DFT results

Crystal	Case	Functional	Remark	Result
non-crystalline Ga2O3	Ga atom (bonded to 5 O; 3.85 Å from the defect) at interstitial H (charge -1; as a hydroxyl; nearest metals Ga at 2.4 Å, Ga at 2.5 Å, Ga at 2.6 Å, Ga at 2.6 Å and Ga at 2.9 Å)	HSE06 on r2SCAN geometries	such values missed their lab check; a learned potential made the glass; metals trap two of the electrons; includes a lasting rearrangement of the glass	C_Q(⁷¹Ga) -15.1 MHz
amorphous In-Ga-O with In:Ga = 1:5	Ga atom (with a share of the trapped electrons; neighbours O at 1.95, 1.97 and 2.00 Å; H at 1.77 Å; nearest metal Ga at 2.52 Å; 1.34 Å from the defect) at an O vacancy holding one H (charge -1; as H on metal; the missing O was bonded to 1 In and 2 Ga; nearest metals Ga at 1.3 Å, Ga at 2.0 Å, In at 2.2 Å, Ga at 3.5 Å and Ga at 3.6 Å)	r²SCAN	such values missed their lab check; a learned potential made the glass; metals trap two of the electrons, and in HSE06 such forms are almost never as stable as charge +1	C_Q(⁷¹Ga) 17.5 MHz; asymmetry parameter η of the electric field gradient tensor 0.75
amorphous Ga-Zn oxide (Ga:Zn = 1:1)	Ga atom (bonded to 4 O; 3.41 Å from the defect) at interstitial H (charge -1; as H on metal; nearest metals Zn at 1.6 Å, Zn at 1.6 Å, Ga at 2.7 Å, Ga at 3.0 Å and Ga at 3.4 Å)	HSE06 on r2SCAN geometries	such values missed their lab check; a learned potential made the glass; usually not the lowest form at this charge; includes a lasting rearrangement of the glass; the sign means little, as η is near 1	C_Q(⁷¹Ga) -5.9 MHz
amorphous In-Ga-O with In:Ga = 1:2	Ga atom (with a share of the trapped electrons; neighbours O at 1.84, 1.90 and 1.93 Å; nearest metal Ga at 2.64 Å; 1.62 Å from the defect) at an O vacancy (charge 0; the missing O was bonded to 1 In and 3 Ga; nearest metals Ga at 1.6 Å, Ga at 1.7 Å, Ga at 2.3 Å, In at 2.7 Å and Ga at 3.2 Å)	r²SCAN	such values missed their lab check; a learned potential made the glass	C_Q(⁷¹Ga) -13.0 MHz; asymmetry parameter η of the electric field gradient tensor 0.65
a-InGaZnO (In:Ga:Zn = 1:3:6)	Ga atom (bonded to 4 O at 1.82 to 1.94 Å), defect-free, quenched sample 7	HSE06 on r2SCAN geometries	such values missed their lab check; a learned potential made the glass	C_Q(⁷¹Ga) 20.2 MHz
amorphous Ga-Zn-O with Ga:Zn = 1:2	Ga atom (bonded to 5 O; 2.73 Å from the defect) at interstitial H (charge +1; as a hydroxyl; nearest metals Ga at 2.4 Å, Zn at 2.5 Å, Zn at 2.5 Å, Zn at 2.7 Å and Zn at 2.7 Å)	HSE06 on r2SCAN geometries	such values missed their lab check; a learned potential made the glass; includes a lasting rearrangement of the glass	C_Q(⁷¹Ga) 17.5 MHz
a-InGaZnO (In:Ga:Zn = 1:4:1)	Ga atom (bonded to 4 O at 1.84 to 1.90 Å), defect-free, quenched sample 6	r²SCAN	such values missed their lab check; a learned potential made the glass	C_Q(⁷¹Ga) -18.9 MHz; asymmetry parameter η of the electric field gradient tensor 0.27
a-InGaZnO (In:Ga:Zn = 1:2:1)	Ga atom (bonded to 5 O; 3.01 Å from the defect) at an O vacancy with one H 2.3 Å away (charge -1; as H on metal; the missing O was bonded to 1 In, 2 Ga and 1 Zn; the metals nearest to the vacant site are Ga at 1.6 Å, In at 1.7 Å, Ga at 2.5 Å, Zn at 2.6 Å and In at 3.7 Å)	LAK on r2SCAN geometries	such values missed their lab check; a learned potential made the glass; metals trap two of the electrons, and in HSE06 such forms are almost never as stable as charge +1	C_Q(⁷¹Ga) -13.0 MHz
amorphous Ga-Zn-O with Ga:Zn = 2:1	Ga atom (bonded to 4 O at 1.82 to 1.88 Å) (the 3rd highest in coupling of 4 such), defect-free, quenched sample 3	HSE06 on r2SCAN geometries	such values missed their lab check; a learned potential made the glass	C_Q(⁷¹Ga) -13.7 MHz
a-InGaZnO (In:Ga:Zn = 3:2:1)	Ga atom (bonded to 4 O and 1 H; to 4 O without the defect; 1.91 Å from the defect) at interstitial H (charge -1; as H on metal; nearest metals In at 1.8 Å, Ga at 1.9 Å, Ga at 2.3 Å, In at 2.6 Å and Ga at 3.7 Å)	HSE06 on r2SCAN geometries	such values missed their lab check; a learned potential made the glass; usually not the lowest form at this charge; includes a lasting rearrangement of the glass	C_Q(⁷¹Ga) -10.4 MHz
amorphous Ga-Zn oxide (Ga:Zn = 5:1)	Ga atom (bonded to 5 O at 1.90 to 1.96 Å), defect-free, quenched sample 3	HSE06 on r2SCAN geometries	such values missed their lab check; a learned potential made the glass	C_Q(⁷¹Ga) 19.6 MHz
amorphous In-Ga-O with In:Ga = 1:1	Ga atom (bonded to 4 O; to 5 O without the defect; 2.42 Å from the defect) at an O vacancy holding two H (charge 0; as two H on metals; the missing O was bonded to 3 Ga; nearest metals Ga at 1.6 Å, Ga at 2.1 Å, Ga at 2.4 Å, In at 3.3 Å and Ga at 3.4 Å)	LAK on r2SCAN geometries	such values missed their lab check; a learned potential made the glass; includes a lasting rearrangement of the glass	C_Q(⁷¹Ga) 18.3 MHz
amorphous InGaZnO4 (cooled at 3 K/ps)	Ga atom (neighbours O at 1.78, 1.83, 1.85 and 1.95 Å; nearest metal Ga at 3.00 Å; 3.45 Å from the defect) at interstitial H (charge +1; as a hydroxyl; nearest metals In at 2.6 Å, In at 2.6 Å, In at 2.6 Å, Zn at 2.7 Å and Zn at 3.0 Å)	r²SCAN	such values missed their lab check; a learned potential made the glass; the sign means little, as η is near 1	C_Q(⁷¹Ga) -30.2 MHz; asymmetry parameter η of the electric field gradient tensor 0.94
amorphous In-Ga-O with In:Ga = 3:1	Ga atom (bonded to 6 O at 1.93 to 2.15 Å), defect-free, quenched sample 5	r²SCAN	such values missed their lab check; a learned potential made the glass	C_Q(⁷¹Ga) 9.8 MHz; asymmetry parameter η of the electric field gradient tensor 0.34
amorphous Ga-Zn oxide (Ga:Zn = 1:5)	Ga atom (bonded to 4 O; 3.88 Å from the defect) at an O vacancy holding one H (charge -1; as H on metal; the missing O was bonded to 4 Zn; nearest metals Zn at 1.6 Å, Zn at 1.7 Å, Zn at 1.7 Å, Zn at 2.2 Å and Zn at 3.5 Å)	LAK on r2SCAN geometries	such values missed their lab check; a learned potential made the glass; metals trap two of the electrons, and in HSE06 such forms are almost never as stable as charge +1	C_Q(⁷¹Ga) 28.6 MHz